Calculated properties

| crystal | symmetry | system | theory | remark | result |
|---|---|---|---|---|---|
| amorphous InGaZnO4 quenched at 270 K/ps | - | In atom (neighbours O at 2.09, 2.16, 2.21, 2.24 and 2.25 Å; H at 1.97 Å; nearest metal In at 3.19 Å; 1.97 Å from the defect) at an O vacancy with one H 3.7 Å away (charge 0; as H on metal; the missing O was bonded to 2 In and 1 Ga; the metals nearest to the vacant site are In at 2.0 Å, Zn at 2.2 Å, Zn at 2.6 Å, Zn at 2.7 Å and Ga at 2.9 Å) | DFT (r2SCAN) | not checked against measurements; a learned potential made the glass; it may ionize in a larger cell; this method's Ga and In couplings were 30 to 70% too small in two measured radicals; the isotropic part lacks core polarization | isotropic ¹¹⁵In hyperfine coupling 46.3 MHz; principal ¹¹⁵In hyperfine value (smallest in size) 40.8 MHz; principal ¹¹⁵In hyperfine value (middle in size) 41.9 MHz; principal ¹¹⁵In hyperfine value (largest in size) 56.3 MHz |
| a shorted capacitor of polar (Pca21) HfO2 (001) between W(110) electrodes | - | 8 cation planes thick, bcc W strained to fit the film, abrupt single-domain model, polarization counted from cubic fluorite, with 1 O added for each outermost cation at its top interface, polarized toward the top interface | r2SCAN+rVV10 | not checked against measurements | shift of the top interface's electron barrier from the stoichiometric interface's -0.59 eV |
| decomposition of chemisorbed or physisorbed CH3C to surface-bound CH2C and H on Co/Si-terminated CoSi2(110) | - | - | rev-vdW-DF2 | - | C-H distance in the transition state (breaking bond) 1.73 Å; magnitude of the transition state's imaginary frequency (rigid slab) 756 cm-1; net Bader charge on the adsorbate in the transition state -1.60 e; zero-point correction to the forward barrier -0.13 eV |
| silicon substituted for carbon near the interface of SiO2 with the (1-100) face of 4H-SiC | - | on the 4H-SiC side, 1.0 Å from interface 2, site with 4 Si nearest neighbors | DFT (r2SCAN) | one site in one model; the same calculation in HSE06 missed its lab check | transition level above valence band of 4H-SiC (+1/0) 0.19 eV |
| amorphous SiO2 surface carrying 4.1 × 10¹⁴ OH/cm² | - | band of the umbrella of CH3 bonded to C (mixed with the wag of CH2 bonded to C and N; 2 modes per cell) at the reacting site before the step O-H* + (O)2Hf(NEtMe)2* → (O)3Hf(NEtMe)* + HNEtMe (earlier: Hf(NEtMe)4 binds at O-H and loses NEtMe as HNEtMe, then the grafted group loses NEtMe as HNEtMe to another O-H), 1.5 nm² supercell | DFT (PBEsol) | not checked against measurements; one small patch, and a learned potential made the glass | infrared intensity (per cell, field normal to the surface) 0.7 km/mol |
| reaction HI* → H* + I* on Rh(111) precovered with 1.9 (EtCp) per nm² | - | 1.57 nm² surface supercell | optB88-vdW//rev-vdW-DF2 | the same calculation in rev-vdW-DF2 missed its lab check on clean surfaces' barriers; the saddle is mainly another motion than the bond's breaking | activation barrier from the adsorbed reactant 0.08 eV; reverse activation barrier from the separately adsorbed products 2.10 eV |
| wurtzite GaN | P63mc | P on N's site next to interstitial N, charge 0, spin 1/2, about Cs symmetry, nucleus: Ga with 4 N at 1.91 to 1.96 Å, 4.7 Å from the atom with the most spin, mean of 2 alike | DD-PBE0 on HSE06 geometries | - | quadrupole coupling eQVzz/h of ⁶⁹Ga 8.02 MHz; net spin on the atom (in its Voronoi cell) 0.004 electrons |
| alpha-Al2O3 | R-3c, rhombohedral | calcium-copper pair (Ca_{Al}–Cu_{i}), charge -1, spin 1/2, about C3 symmetry, nucleus: O with 4 Al at 1.80 to 2.00 Å, 4.42 Å from the atom with the most spin, mean of 3 alike | hybrid DFT (HSE06) | this charge is never the stable one | principal ¹⁷O hyperfine value (smallest in size) -9.91 MHz; principal ¹⁷O hyperfine value (middle in size) -9.98 MHz; principal ¹⁷O hyperfine value (largest in size) -11.7 MHz; core-polarization part of the isotropic ¹⁷O hyperfine coupling 0.19 MHz |
| added Ge atom in a-SiBCN (8% H) | - | net charge 0, mean of the cells | DD-PBE0 on r2SCAN geometries | not checked against measurements; the glass is a bond-switching model; the guest binds to a flaw of the glass in some cells; a lower path may be missing | barrier to migrate 10 Å from its lowest site 2.74 eV |
| surface step MoF6* + Al* → MoF5* + AlF* on an Mo(110) slab carrying 14.3 preadsorbed Al atoms per nm² | - | 1.12 nm² surface supercell | harmonic transition-state theory on RPBE//rev-vdW-DF2 | an adsorbed state may be short-lived; the path may rise further; only an estimate, as no saddle converged; may be too fast, as any rise to the separated fragments isn't counted | log10 of the forward rate constant in s⁻¹ (200 °C, per site at unit coverages) 6.2; log10 of the forward rate constant in s⁻¹ (300 °C, per site at unit coverages) 7.1; log10 of the forward rate constant in s⁻¹ (400 °C, per site at unit coverages) 7.8 |
| Si(001)-(2×1), bare except at the reaction site | - | reaction F* + H* → HF(g) (recombinative desorption) at facing atoms of two dimer rows (Ge-F and Ge-H), surface cell area 2.36 nm² | transition-state theory on r2SCAN+rVV10 | this method missed its lab check on barriers; a state with two lone dangling bonds may have a lower, spin-polarized form | log10 of the rate constant of crossing the barrier in s⁻¹ (400 °C) -0.2; log10 of the rate constant of crossing the barrier in s⁻¹ (600 °C) 3.0; log10 of the rate constant of crossing the barrier in s⁻¹ (800 °C) 5.0; log10 of the rate constant of crossing the barrier in s⁻¹ (1000 °C) 6.3 |
| fluorinated (-111) surface of monoclinic HfO2 with 18.3 F atoms per nm² | - | B atom (bonded to 3 F, and to F of the surface) of intact adsorbed BF3, adsorbate coverage of 0.76 per nm² | r2SCAN on r2SCAN+rVV10 geometries | the surface is metastable, as it has a lower form; a bond of the surface opens | Bader charge of B (ground state) 2.47 e; Bader charge of B (with the core hole, counting its charge) 2.42 e; adsorbate's gain of Bader electrons with the core hole (which overstates the charge transfer) 0.31 |
| Pt_6 cluster on monolayer MoTe2 | - | no reaction with the surface | r2SCAN+rVV10 | this method missed its lab check; rests on an intact structure that is metastable against reacting with the surface; the program warned about an electronic state; the flat form isn't level | energy of the heaped or upright form less the flat-lying form -0.59 eV |
| CH2CHCH2 adsorbed on Si-terminated MnP-type RhSi(011) (axes b < a < c) precovered with 15.2 Si per nm² | - | 1.58 nm² cell | rev-vdW-DF2 | - | net Bader charge on the adsorbate -1.76 e; work function change on adsorption -0.25 eV; highest harmonic wavenumber of the adsorbate 2971 cm-1 |
| gallium-doped Hf0.75Zr0.25O2 in the polar Pca2_1 phase, Ga on 6.25% of cation sites with compensating V_O on 1.56% of O sites | - | all stresses relaxed to zero, one SQS model Hf23Zr7Ga2O63, homogeneous (not domain-wall) switching with polar and spacer layers swapped | r2SCAN+rVV10 | not checked against measurements; the band's highest image may be no saddle; another path to the same state is lower | switching barrier 80.7 meV per formula unit |
| TiO2 (amorphous) | - | reaction Ti-O + CH3OH → Ti-OCH3 + H-O of one molecule with one Ti-O bond, in the pre-reactive complex formed at one typical 1.95 Å bond, where the Ti to be attacked has 6 O neighbours in the host and the leaving O binds 3 Ti at 107° and 135° to that bond | r2SCAN+rVV10 | a learned potential made the glass; other bonds change too | distance from the attacked Ti to the leaving O 2.06 Å; distance from the attacked Ti to the molecule's O 4.32 Å; distance from the molecule's O to the transferred H 1.02 Å; distance from the leaving O to the transferred H 3.90 Å |
| (0001) surface of β-Si3N4 bearing 6.0 NH2 and 6.0 NH per square nanometer | - | gain peak (mostly the N-H stretch of weakly hydrogen-bonded NH bonded to two Si) in the infrared difference spectrum (after less before, reacting groups only, field normal to the surface, 20 cm-1 line width) of the step N-H* + SiCl4 → N-SiCl3* + HCl, 1.5 nm² supercell | r2SCAN+rVV10 | such values missed their lab check in r2SCAN+rVV10; the product may have lower forms | harmonic wavenumber 3480 cm-1 |
| ordered ZnSe0.25S0.75 | P-43m, cubic | phosphorus interstitial defect (P_{i}), chemically ordered alloy | G₀W₀@r2SCAN + r2SCAN relaxation energies | a lower state may be missing; the host's gap may be too narrow; not converged with the cell's size; not checked against measurements | transition level above valence band (+1/0) 1.35 eV; transition level above valence band (0/-1) 2.37 eV |
| Ta | Im-3m, cubic | Ga_Ta at a ⟨100⟩-type edge dislocation, ⟨100⟩(011) slip system, dislocation line along ⟨011⟩, one defect every 9.3 Å along the dislocation | r2SCAN on PBEsol geometries | this method missed its lab check | binding energy to the dislocation (positive if they attract) 1.58 eV |
| the gas-phase addition Mo((CH3)3CN)2Cl2 + CH3OH → Mo((CH3)3CNH)((CH3)3CN)(CH3O)Cl2 | - | - | ωB97M-V//ωB97X-D3(BJ) | not checked against measurements | reaction enthalpy at 298 K -53.2 kJ/mol; Gibbs energy of reaction at 100 °C and 1 bar 11.0 kJ/mol; Gibbs energy of reaction at 200 °C and 1 bar 28.4 kJ/mol; Gibbs energy of reaction at 300 °C and 1 bar 45.5 kJ/mol; Gibbs energy of reaction at 400 °C and 1 bar 62.5 kJ/mol |
| ligand-exchange pathway from PtF6 + Ga(CH3)3 to Pt(CH3)F5 + Ga(CH3)2F in the gas phase | - | - | ωB97X-D3(BJ) | a species has a lower, rearranged form; a species is a high-lying triplet, not what would really form | Pt-C distance (new bond in the first product) 2.07 Å; Pt-C Mayer bond order (new bond in the first product) 0.87; Hirshfeld charge on the Pt in the first product 0.90 e |
| P21/c HfO2 with C substituting on 3.12% of anion sites, charge-balanced by O vacancies at 3.12% site concentration | - | Hf32C2O60 cell at its equilibrium lattice parameters | r2SCAN+rVV10 | - | effective coordination number of Hf 6.5; mean bond length of Hf 2.127 Å; effective coordination number of C 3.9; mean bond length of C 2.116 Å; effective coordination number of O 3.4; mean bond length of O 2.128 Å |
| Si4O5N2 film on the Si(001) substrate | - | Si atom (bonded to 3 O at 1.59 to 1.84 Å and 1 N at 1.67 Å; 2.8 Å from the defect's centre; 2.2 Å into the amorphous Si4O5N2 from the interface) at an O vacancy (charge +1; spin moment 1 μB; 4.7 Å into the amorphous Si4O5N2 from the interface) in a stack | PBEsol ΔSCF on HSE06 geometries | atoms' shifts narrowly missed their lab check; one small model of the interface; the mean of any spin-split line; atoms move off their sites; a bond of the stack has broken; the frozen core made Si's shifts 12% too large in test molecules | core-level Si 2p binding-energy shift (relative to the same atom without the defect) 0.75 eV |
| monoclinic HfO2(010) between Mo(110) electrodes with 5.6 more O per nm² | - | O atom (bonded to 1 Hf at 1.97 Å and 2 Mo at 1.98 to 2.08 Å; 3.0 Å from the defect's centre; 1.3 Å outside the electrode's outer plane) at interstitial O (3.8 Å into the monoclinic HfO2(010) from the electrode's outer plane) in a stack | PBEsol ΔSCF on r2SCAN geometries | atoms' shifts narrowly missed their lab check; one small model of the interface; includes a wider rearrangement of the stack; atoms move off their sites | core-level O 1s binding-energy shift (relative to the same atom without the defect) -0.25 eV; initial-state part of the O 1s shift (relative to the same atom without the defect) 0.42 eV; final-state (screening) part of the O 1s shift (relative to the same atom without the defect) -0.67 eV |
| oxygen vacancy near the Al2SiO5/GaN(0001) interface | - | 3.3 Å deep in amorphous Al2SiO5, from the N-face GaN(000-1) interface (no. 2), at a site with bonds to 1 Al and 1 Si | DFT (r2SCAN) | one site in one model; a nearby site is lower; a lower state of another sort isn't counted; includes a wider rearrangement of the stack; a lower structure may be missing; the same calculation in HSE06 missed its lab check | effective correlation energy U (charge +1) -1.45 eV |
| amorphous In-Ga-O with In:Ga = 3:1 | - | O atom (bonded to 1 In and 2 Ga at 1.88 to 2.11 Å), melt-quench model no. 6, without defects | r2SCAN with semicore states | such values missed their lab check; a learned potential made the glass | quadrupole coupling C_Q of ¹⁷O 2.89 MHz |
| As2Se3 | C2/m, monoclinic | substitutional bismuth impurity at the selenium site (BiSe), 4i site, CN = 3 (As), mean d = 2.58 Å | r2SCAN+rVV10 with HSE06 band edges | spin-orbit coupling matters here, and is left out; a charge may not be stable; this method missed its lab check | transition level above valence band (+3/+1) 0.18 eV; transition level below conduction band (+3/+1) 0.88 eV |
| ordered Hf0.5Zr0.5O2 | Pc, monoclinic | aluminum-titanium pair (AlHf–TiHf), alloy with ordered site occupancies, energetically preferred defect structure taken separately for each charge | DD-r2SCAN | the supercell may bias an open shell's anisotropy; not checked against measurements | slope of the formation energy with tensile biaxial strain in the (001) plane (charge -2, Fermi level at the valence band top) -13 meV/%; slope of the formation energy with tensile strain under uniaxial stress along [100] (charge -2, Fermi level at the valence band top) -10 meV/% |
| bare Pt(111) | - | ordered monolayer of the alcohol C4H10O (R-OH → RO* + ½ H2, R = butyl), 4.28 molecules per nm², 2 per cell | optB88-vdW on rev-vdW-DF2 geometries | this kind of calculation missed its lab check; such changes were mostly too negative; noisy by about 0.05 eV | change in work function on coating -1.01 eV |
| wurtzite GaN with 8.33% Sr and 8.33% Zr on the cation sublattice | - | zero pressure, one Ga40Sr4Zr4N48 SQS | r2SCAN+rVV10 | - | density 5.895 g/cm³; effective polar phonon frequency (perpendicular to c) 505 cm-1; effective polar phonon frequency (along c) 464 cm-1 |
| 4H-CSi | P63mc, hexagonal | gallium-phosphorus pair (GaSi–PC), lowest-energy configuration for each charge state | DD-r2SCAN | not checked against measurements | relaxation volume (charge 0) 15.4 Å³; slope of the formation energy with tensile biaxial strain in the (001) plane (charge 0) -405 meV/%; slope of the formation energy with tensile strain under uniaxial stress along [100] (charge 0, minimum over orientations) -175 meV/%; slope of the formation energy with tensile strain under uniaxial stress along [100] (charge 0, maximum over orientations) -155 meV/% |
| amorphous In-Zn-O with In:Zn = 2:1 | - | Zn atom (bonded to 4 O; 2.65 Å from the defect) at interstitial H (charge -1; as a hydroxyl; nearest metals Zn at 2.3 Å, Zn at 2.4 Å, Zn at 2.7 Å, In at 2.7 Å and In at 3.0 Å) | DFT (r2SCAN) | such values missed their lab check; a learned potential made the glass; it may ionize in a larger cell; metals trap two of the electrons, and in HSE06 such forms are almost never as stable as charge +1 | quadrupole coupling C_Q of ⁶⁷Zn 31.2 MHz; field-gradient asymmetry η 0.17 |